First-principles data

rhombohedral C1 Pb1 S1 Si1 (space group R3m, rhombohedral)
functional: PET-MAD-S 1.6+D3(BJ) (machine-learned potential)
formation energy: 0.38 eV per atom

hexagonal Mo1 N2 V1 (space group P63/mmc, hexagonal), (10-10) slab, 4.8 Å film
functional: r2SCAN
work function: 4.54 eV

rhombohedral Fe1 Pd1 (space group R-3m, rhombohedral), (11-20) slab, 5.3 Å film
functional: LDA
net magnetic moment: 1.64 μB per atom

rhombohedral Ag1 Sb1 Te2 (space group R-3m, rhombohedral), neutral silver interstitial, 28-atom cell, from the pure elements
functional: PET-OMat-S (machine-learned potential)
formation energy: 0.69 eV